harmonic transition-state theory on r2SCAN+rVV10//rev-vdW-DF2 run on the reaction Ir(EtCp)(CO)2* + O* → Ir(EtCp)(CO)* + CO2* on Ir(111) precovered with 7.4 O per nm², 1.61 nm² cell (remark: the same calculation in rev-vdW-DF2 missed its lab check on clean surfaces' barriers; may be too fast, as any rise to the separated fragments isn't counted) finished: common logarithm of the rate constant of the forward reaction in s⁻¹ per site, at 200 °C and unit coverages = -7.1, common logarithm of the rate constant of the forward reaction in s⁻¹ per site, at 300 °C and unit coverages = -3.6, common logarithm of the rate constant of the forward reaction in s⁻¹ per site, at 400 °C and unit coverages = -1.1
PBEsol ΔSCF on r2SCAN+rVV10 geometries run on Ge(100)-(2×1) with one OH and one H coadsorbed on each dimer in a non-alternating arrangement along the row, Cl atom (bonded to Ge of the surface; accepting an H bond from O) of reacted ZrCl4 (split into Cl3HOZr (with OH from the slab, on O) and Cl (on Ge)), adsorption density 0.78 nm⁻² (remark: not checked against measurements; other products may be lower) finished: Cl 2p3/2 BE shift (reference: Cl attached to Zr in ZrCl₄ vapor) = -2.61 eV
r2SCAN run on amorphous In-Ga-Zn oxide (In:Ga:Zn = 5:1:3), Zn atom (bonded to 4 O; 4.00 Å from the defect) at an O vacancy holding one H (charge +1; as H on metal; the missing O was bonded to 3 In and 1 Zn; nearest metals Zn at 1.9 Å, In at 2.1 Å, In at 2.2 Å, In at 2.8 Å and Zn at 3.0 Å) (remark: not checked against measurements; a learned potential made the glass; without the cell's charged background, about 0.2 eV higher per unit of positive charge; with the core hole its sign may differ) finished: ΔEB(Zn 1s, initial state) with respect to the pristine-film Zn average = 0.23 eV, defect-induced initial-state shift in the Zn 1s binding energy of the same atom = 0.10 eV
harmonic transition-state theory on r2SCAN+rVV10//rev-vdW-DF2 run on reaction Ni(tmeda)Cl2* → Ni(tmeda)Cl* + Cl* on Ni/Si-terminated NiSi(111) precovered with 2.6 H per nm², 1.54 nm² cell, tmeda: tetramethylethylenediamine (remark: the same calculation in rev-vdW-DF2 missed its lab check on clean surfaces' barriers; an adsorbed state may be short-lived; may be too fast, as any rise to the separated fragments isn't counted; may be bound too weakly, as this method favours another spin) finished: log10 of the forward rate coefficient in s⁻¹ at 200 °C = 10.3, log10 of the forward rate coefficient in s⁻¹ at 300 °C = 10.7, log10 of the forward rate coefficient in s⁻¹ at 400 °C = 11.0
RPBE at r2SCAN's lattice run on polar orthorhombic hafnium oxide (No. 29), carbon-strontium pair (C_{O}–Sr_{Hf}), charge +1, at a 3-fold site of O, C1 symmetry, local vibrational mode: the highest of 2 (remark: its lab check passed, but had no case like this) finished: vibrational frequency in the harmonic approximation = 1048 cm^-1
optB88-vdW//rev-vdW-DF2 run on reaction Co(EtCp)2* + O* → Co(cyclo[C(CHCH3)CHCHCHCH])(EtCp)* + OH* on Co(0001) (remark: this method puts whole depositions too far uphill; an adsorbate's ring lies on the surface, and has nearly left its metal) finished: reaction energy at infinite separation of the adsorbed species = -0.38 eV
BEEF-vdW on rescaled rev-vdW-DF2 geometries run on H_i below the Mo/Si-terminated tetragonal MoSi₂(110) surface (subsurface interstitial), least strongly bound atom of the H adlayer (9.3 nm⁻², 5 per cell), lowest-energy site at a depth of up to 2.15 Å, other adatoms remaining on the surface (remark: the same calculation in rev-vdW-DF2 missed its lab check on pure metals; reference state: metastable, as a structure with two adatoms bonded lies lower) finished: energy relative to adsorbed H = 1.12 eV
r2SCAN+rVV10 run on unpassivated MgO(100) surface, ligand transfer O* + GeF4 → O-GeF3* + F*, which hands F to a top Mg atom (originally bonded to 5 O), 1.41 nm² surface cell (remark: the saddle may be that of another motion) finished: zero-point energy contribution to the activation energy from the adsorbed state = -0.03 eV, zero-point contribution to the energy of the transition state above the separated reactants = 0.01 eV
r2SCAN with half a core hole run on amorphous In-Ga-Zn-O (In:Ga:Zn = 1:3:6), O atom (neighbours Zn at 1.90 Å (which has 4 O), Zn at 1.97 Å (4 O), In at 2.11 Å (6 O)), defect-free, melt-quenched sample 8, broadened by 1 eV, energy scale aligned to the experimental peak of ZnO (remark: such values missed their lab check; a learned potential made the glass) finished: X-ray absorption onset E_onset at the O K edge (0.25 Mb criterion) = 531.49 eV, spectral centroid Ec of the oxygen K-edge absorption in the range 528 to 548 eV = 538.40 eV, O K-edge XAS peak position (1st of 2 peaks) = 533.6 eV, energy of the 2nd of 2 peaks in the O K-edge XANES = 536.4 eV
rev-vdW-DF2 run on reaction Rh(Me-amd)(CO)2* + O* → Rh(CH3NC(CH3)NCH2)(CO)2* + OH* on Rh(111) precovered with 10.2 O per nm², 1.57 nm² cell, Me-amd: N,N'-dimethylacetamidinate (remark: the barrier may be too high, as the path starts above the reactants' lowest state) finished: C-H bond length in the transition state (breaking bond) = 1.35 Å, transition-state H–O distance for the bond being formed = 1.24 Å, abs(ν_imag) at the TS, rigid slab = 1223 cm^-1, Bader charge on the adsorbate in the transition state (net) = 0.08 e, zero-point energy correction to the forward activation energy = -0.18 eV
HSE06 run on polar Pca2₁ phase of Hf₀.₅Zr₀.₅O₂ with 3.12 cat.% Y and 3.12 cat.% P, zero pressure, one Hf₁₅Zr₁₅YPO₆₄ SQS (remark: not checked against measurements) finished: a-axis lattice constant = 5.274 Å, lattice parameter b = 5.054 Å, lattice constant c = 5.093 Å
DD-r2SCAN + one-dimensional multiphonon theory with HSE06 coupling run on zinc blende ZnSe, germanium incorporated on the zinc sublattice, total magnetization (μB): 0 for q = +2, 1 for q = +1 (remark: from an extrapolated curve; other routes probably dominate; such values missed their lab check badly, and real capture can be far faster) finished: direct NMP electron capture cross section, 300 K, charge state +2 = 2.8e-18 cm²
transition-state theory with Eckart tunneling on PW6B95-D3(BJ)//ωB97X-D3(BJ) run on SiHI₂ + NH₃ abstraction channel of the gas-phase SiH₂I₂ + NH₂ reaction finished: log10(k∞/cm³ molecule⁻¹ s⁻¹) at 100 °C = -13.0, log10(k∞/cm³ molecule⁻¹ s⁻¹) at 200 °C = -12.9, log10(k∞/cm³ molecule⁻¹ s⁻¹) at 300 °C = -12.9, log10(k∞/cm³ molecule⁻¹ s⁻¹) at 400 °C = -12.8
HISS run on low quartz (silica), fluorine-vacancy pair (F_{O}–Va_{O}), overall spin moment 0 μB when the defect charge is +3, 1 μB when it is +2, metastable arrangement when it is +2 (remark: one charge is never the lowest (negative U); the pair isn't bound at some charges; an unsure charge correction; one vibration describes it poorly; from an extrapolated curve; such barriers missed their lab check, and real ones can be far lower) finished: classical e⁻ capture barrier (CCD curve crossing, q_initial = +3) = 0.07 eV, Marcus-theory energy barrier to electron capture, initial charge +3 = 0.21 eV
DD-PBE0 on r2SCAN geometries run on single interstitial Zn atom in a-Ga₂O₃, in charge state +2, EF = (E_VBM + E_CBM)/2, averaged over the most favourable site per cell (remark: not checked against measurements; a learned potential made the glass) finished: formation energy with μ_Zn set to the energy of an isolated Zn atom = -4.18 eV
HSE06 run on h-boron nitride (No. 194), silicon-vacancy pair (Si_{B}–Va_{N}), at the measured lattice, charge +1, spin 1/2, about C2 symmetry, nucleus: B with 3 N at 1.43 to 1.44 Å, 2.45 Å from the atom with the most spin, mean of 2 alike (remark: in a test radical the isotropic part was over 25% off the all-electron value) finished: boron-11 hyperfine tensor eigenvalue closest to zero = 11.8 MHz, intermediate-magnitude principal value of A(¹¹B) = 12.0 MHz, boron-11 HFC principal value (largest in magnitude) = 17.3 MHz, core-polarization contribution to the ¹¹B isotropic hyperfine coupling constant = -1.34 MHz